formula & case & functional & remark & result \\
\hline
reaction star-C4* → CCC* + C* on Ru/Si-terminated CsCl-type RuSi(110) & star-C4: three bare carbon atoms around a fourth & rev-vdW-DF2 & this method missed its lab check & activation barrier relative to the adsorbed reactant 1.22 eV \\
a free-standing (111) film of 5 cation layers cut from monoclinic (P21/c) ZrO2 & with 1 × (O replaced by 2 Cl) on each face per 49 Å² cell & r²SCAN on r²SCAN+rVV10 geometries & not checked against measurements & γ_surf (mean of both faces, relative to the crystal and free HCl and H2O at 0 K) 0.85 J/m²; energy measured from bulk monoclinic (P21/c) and reservoirs of free HCl and H2O at 0 K 263.4 meV per cation; oxygen-to-chlorine substitution energy of the bare film per O replaced by 2 Cl (reactant HCl, byproduct H2O, negative if favorable) -1.500 eV; size of the vacuum-level shift from one face to the other 0.37 eV \\
bare m-HfO2(-111) surface & ordered monolayer of the carboxylic acid C13H26O2 (R-COOH → RCOO* + H*, R = dodecyl, H* on a surface anion), 4.58 molecules per nm², 2 per cell & r²SCAN+rVV10 on rev-vdW-DF2 geometries & not checked against measurements & energy of reaction per attached molecule starting from the unfunctionalised substrate and the gas (negative if downhill) -3.22 eV \\
amorphous In-Ga-Zn oxide (In:Ga:Zn = 5:1:6) & In atom (with a share of the trapped electrons; neighbours O at 2.16, 2.23 and 2.25 Å; nearest metal Zn at 2.83 Å; 2.78 Å from the defect) at interstitial H (charge -1; as a hydroxyl; nearest metals Zn at 2.4 Å, Ga at 2.5 Å, Zn at 2.6 Å, In at 2.8 Å and In at 3.0 Å) & LAK ΔSCF on r²SCAN geometries & not checked against measurements; a learned potential made the glass; it may ionize in a larger cell; metals trap two of the electrons, and in HSE06 such forms are almost never as stable as charge +1; without the cell's charged background, about 0.2 eV higher per unit of positive charge & XPS chemical shift ΔE_b of the In 3d level relative to its mean in the defect-free film -0.43 eV \\
gas-phase dissociative electron attachment e⁻ + SiMe3(NHMe) → SiMe2(NHMe)⁻ + CH3 & - & CCSD(T)//ωB97X-D3(BJ) & not checked against measurements & thermodynamic energy threshold E_thr at 0 K 3.06 eV \\
reaction 5 MoF6(g) + 13 SiH3CH3(g) → Mo5Si3(s) + 10 SiF3CH3(g) + 39/2 H2(g) + 3 CH3(g) & - & rev-vdW-DF2 & this method missed its lab check, putting depositions too far uphill & E_elec(products) − E_elec(reactants) -30.90 eV; reaction free energy at 200 °C with each gas at 1 bar -39.36 eV; reaction free energy at 300 °C with each gas at 1 bar -40.94 eV; reaction free energy at 400 °C with each gas at 1 bar -42.55 eV \\
gas-phase dissociative electron attachment e⁻ + MgMe2 → MgMe + CH3⁻ & - & ωB97M-V//ωB97X-D3(BJ) & not checked against measurements & thermodynamic energy threshold E_thr at 0 K 2.76 eV \\
cubic diamond (C) & C–C complex (C_i–C_i), charge +1, spin 1/2, about C2h symmetry, nucleus: C with 4 C at 1.48 to 1.55 Å, 2.43 Å from the atom with the most spin, mean of 4 alike & r²SCAN on HSE06 geometries & in a test radical the isotropic part was over 25% off the all-electron value & ¹³C isotropic hyperfine parameter a_iso 7.24 MHz; axial component b of the carbon-13 hyperfine tensor (A∥ = a + 2b) 1.61 MHz \\
Sn at the (210)[001] Σ5 STGB of bcc Mo & substituting for Mo, 1.13 solute atoms per nm² & r2SCAN & - & min. Sn-Mo interatomic distance, d_min 2.88 Å; QTAIM (Bader) atomic charge of the Sn solute -0.25 e; change in grain boundary normal expansion with respect to the clean boundary 0.04 Å \\
reaction CH2OH* → CH2* + OH* on Si/Ti-terminated C54-TiSi2(131) (axes a < b < c) & - & rev-vdW-DF2 & not checked against measurements & reaction energy at infinite separation of the adsorbed species -1.59 eV \\
gas-phase dissociative electron attachment e⁻ + TeCl(OEt) → Te(OEt) + Cl⁻ & - & r²SCAN-D4//ωB97X-D3(BJ) & not checked against measurements & thermodynamic energy threshold E_thr at 0 K -0.80 eV \\
Al(C2H5)2Cp adsorbed on Al/Ir-terminated IrAl(110) & - & rev-vdW-DF2 & this method missed its lab check on binding energies & harmonic ΔG_ads at 200 °C, 10 Pa -1.60 eV; harmonic ΔG_ads at 300 °C, 10 Pa -1.25 eV; harmonic ΔG_ads at 400 °C, 10 Pa -0.90 eV \\